DFT results

Ag₂NpI₈ (No. 12) by r²SCAN+rVV10 → electron effective mass 13.00 m_e
BiCdSe₂I (No. 12) by r²SCAN+rVV10 → electron effective mass 0.31 m_e
KCaPrBr₆ (No. 163) by r²SCAN+rVV10 → electron effective mass 4.50 m_e
Eu₂H₃Cl (No. 164) by r2SCAN → electron effective mass 0.63 m_e
K2GeTeO6 (R3) by r2SCAN → electron effective mass 0.52 m_e
CsLiNbCl₆ (No. 163) by r²SCAN+rVV10 → electron effective mass 12.00 m_e
yttrium orthoaluminate (No. 62) by r2SCAN → electron effective mass 2.00 m_e
double perovskite Ca₂LaRuO₆ by r2SCAN → electron effective mass 5.00 m_e
chalcopyrite copper aluminum sulfide (No. 122) by r2SCAN → electron effective mass 0.39 m_e [observed: electron mass = 0.12 m_e (single crystal, exciton reflectivity analysis)]
SrGeOS2 (P212121) by r2SCAN → electron effective mass 0.47 m_e
BaAl₂SiS₆ (No. 1) by r2SCAN → electron effective mass 0.46 m_e
KLa₅V₂O₁₃ (No. 12) by r2SCAN → electron effective mass 8.30 m_e